Task: estimate the PBEsol+DMFT at 600 K with a fixed double counting, paramagnetic result for CoPdSb [P4/nmm].
Answer: calculated paramagnetic-phase band gap from dynamical mean-field theory 0.0 eV, m*/m_band (DMFT) 1.31, γ_DMFT per f.u. 2.2 mJ/(mol K²), largest instantaneous local magnetic moment along one axis from DMFT 1.40 Bohr magnetons and maximum single-axis long-lived local moment of the paramagnetic phase from DMFT 0.13 Bohr magnetons

Task: estimate the r²SCAN+DMFT at 600 K with J = 0.1 eV and a fixed double counting, paramagnetic result for KTlHfTiTe4 [P2/m] (j: 0.1, double counting: fixed, bands: r2scan, kelvin: 600).
Answer: calculated paramagnetic-phase band gap from dynamical mean-field theory 0.0 eV, maximum single-axis long-lived local moment of the paramagnetic phase from DMFT 1.06 Bohr magnetons and largest instantaneous local magnetic moment along one axis from DMFT 1.62 Bohr magnetons

Q: What does PBEsol+DMFT at 600 K with a fixed double counting, paramagnetic give for FeRuPd2Al4 [P4/mmm] (double counting: fixed, bands: pbesol, kelvin: 600)?
A: The calculated paramagnetic-phase band gap from dynamical mean-field theory is 0.0 eV, the m*/m_band (DMFT) is 1.73, the γ_DMFT per f.u. is 17.6 mJ/(mol K²), the maximum single-axis long-lived local moment of the paramagnetic phase from DMFT is 0.72 Bohr magnetons and the largest instantaneous local magnetic moment along one axis from DMFT is 1.77 Bohr magnetons.

Q: What does r²SCAN+DMFT at 600 K with a fixed double counting, paramagnetic give for Mn2C [Pnnm] (double counting: fixed, bands: r2scan, kelvin: 600)?
A: The calculated paramagnetic-phase band gap from dynamical mean-field theory is 0.0 eV, the long-time local moment from DMFT is 1.68 Bohr magnetons and the instantaneous on-site magnetic moment m_inst (DMFT) is 2.53 Bohr magnetons.

Q: What does r²SCAN+DMFT at 600 K with a fixed double counting, paramagnetic give for Co3Pt [Pmmn] (double counting: fixed, bands: r2scan, kelvin: 600)?
A: The calculated paramagnetic-phase band gap from dynamical mean-field theory is 0.0 eV, the maximum single-axis long-lived local moment of the paramagnetic phase from DMFT is 0.80 Bohr magnetons and the largest instantaneous local magnetic moment along one axis from DMFT is 1.62 Bohr magnetons.

Q: What does PBEsol+DMFT at 600 K with a fixed double counting, paramagnetic give for Ca2CoPd2Si [C2/m] (double counting: fixed, bands: pbesol, kelvin: 600)?
A: The calculated paramagnetic-phase band gap from dynamical mean-field theory is 0.0 eV, the m*/m_band (DMFT) is 1.70, the γ_DMFT per f.u. is 16.7 mJ/(mol K²), the maximum single-axis long-lived local moment of the paramagnetic phase from DMFT is 0.58 Bohr magnetons and the largest instantaneous local magnetic moment along one axis from DMFT is 1.39 Bohr magnetons.

Task: estimate the PBEsol+DMFT at 600 K with a fixed double counting, paramagnetic result for Cu3Au-type Mn3Sb (double counting: fixed, bands: pbesol, kelvin: 600).
Answer: calculated paramagnetic-phase band gap from dynamical mean-field theory 0.0 eV, maximum single-axis long-lived local moment of the paramagnetic phase from DMFT 3.43 Bohr magnetons and largest instantaneous local magnetic moment along one axis from DMFT 3.60 Bohr magnetons

Q: What does PBEsol+DMFT at 600 K with J = 0.45 eV and a fixed double counting, paramagnetic give for Co3Ni [I4/mmm] (j: 0.45, double counting: fixed, bands: pbesol, kelvin: 600)?
A: The calculated paramagnetic-phase band gap from dynamical mean-field theory is 0.0 eV, the m*/m_band (DMFT) is 1.72, the γ_DMFT per f.u. is 44.9 mJ/(mol K²), the maximum single-axis long-lived local moment of the paramagnetic phase from DMFT is 0.45 Bohr magnetons and the largest instantaneous local magnetic moment along one axis from DMFT is 1.46 Bohr magnetons.

Q: What does r²SCAN+DMFT at 600 K with a fixed double counting, paramagnetic give for WMo [Cmmm]?
A: The calculated paramagnetic-phase band gap from dynamical mean-field theory is 0.0 eV, the m*/m_band (DMFT) is 1.05, the γ_DMFT per f.u. is 2.3 mJ/(mol K²), the instantaneous on-site magnetic moment m_inst (DMFT) is 1.71 Bohr magnetons and the long-time local moment from DMFT is 0.02 Bohr magnetons.

Q: What does PBEsol+DMFT at 600 K with a fixed double counting, paramagnetic give for Ni3Pd4Cu [P4mm]?
A: The calculated paramagnetic-phase band gap from dynamical mean-field theory is 0.0 eV, the m*/m_band (DMFT) is 2.08, the γ_DMFT per f.u. is 93.0 mJ/(mol K²), the largest instantaneous local magnetic moment along one axis from DMFT is 1.08 Bohr magnetons and the maximum single-axis long-lived local moment of the paramagnetic phase from DMFT is 0.57 Bohr magnetons.

Q: What does r²SCAN+DMFT at 600 K, paramagnetic give for CaNiN [P42/mmc] (double counting: following, kelvin: 600)?
A: The calculated paramagnetic-phase band gap from dynamical mean-field theory is 0.0 eV.

Q: What does r²SCAN+DMFT at 600 K with a fixed double counting, paramagnetic give for CrMnAlC [Pmma] (double counting: fixed, bands: r2scan, kelvin: 600)?
A: The calculated paramagnetic-phase band gap from dynamical mean-field theory is 0.0 eV, the maximum single-axis long-lived local moment of the paramagnetic phase from DMFT is 1.15 Bohr magnetons and the largest instantaneous local magnetic moment along one axis from DMFT is 2.24 Bohr magnetons.